DFT results

| Compound | Symmetry | Method | Remark | Result |
|---|---|---|---|---|
| Ge/ZnS<sub>0.5</sub>Se<sub>0.25</sub>Te<sub>0.25</sub> interface, coherently strained to (110)-oriented Ge | - | HSE06 + SOC | this method failed a lab check: barrier for electrons | CBO (ZnS<sub>0.5</sub>Se<sub>0.25</sub>Te<sub>0.25</sub> relative to Ge) 0.129 eV |
| Th2Al | I4/mcm | DFT (r2SCAN) | - | enthalpy of formation -0.26 eV per atom |
| PbSe (100) [Fm-3m] with an AlGaAs<sub>2</sub> (100) [P-4m2] [zincblende (110)] overlayer | - | r2SCAN+rVV10 with HSE06 band edges | - | VBO (AlGaAs<sub>2</sub> relative to PbSe) 0.240 eV; CBO (AlGaAs<sub>2</sub> relative to PbSe) 1.68 eV |
| Cr<sub>2</sub>O<sub>3</sub> (0001) [R-3c] with a WS<sub>2</sub> (0001) [P6<sub>3</sub>/mmc] overlayer | - | r2SCAN+rVV10 with HSE06 band edges | - | VBO (WS<sub>2</sub> relative to Cr<sub>2</sub>O<sub>3</sub>) 0.776 eV; CBO (WS<sub>2</sub> relative to Cr<sub>2</sub>O<sub>3</sub>) -2.26 eV |